Task: estimate the r²SCAN result for a dilute Te solute in B2 RuAl (Pm-3m) (remark: it replaces Al; with a chemical potential of -1.42 eV for the replaced atom).
Answer: ΔH$_{sol}$ (elemental solute reference) 0.06 eV

Q: What does r²SCAN give for a dilute Mn solute in L10 FePd (P4/mmm) (remark: it replaces Fe; with a chemical potential of -0.02 eV for the replaced atom)?
A: The ΔH$_{sol}$ (elemental solute reference) is -0.51 eV.

Task: estimate the r²SCAN result for a dilute Al dopant in CGa$_2$Mo$_2$ (P6$_3$/mmc) (remark: it replaces Ga; with a chemical potential of -0.18 eV for the replaced atom).
Answer: ΔH$_{sol}$ (elemental solute reference) -0.15 eV

Q: What does r²SCAN give for a dilute oxygen-for-carbon substitution in C$_2$MoY (Pnma) (remark: with a chemical potential of 0.0 eV for the replaced atom)?
A: The ΔH$_{sol}$ (elemental solute reference) is -4.88 eV.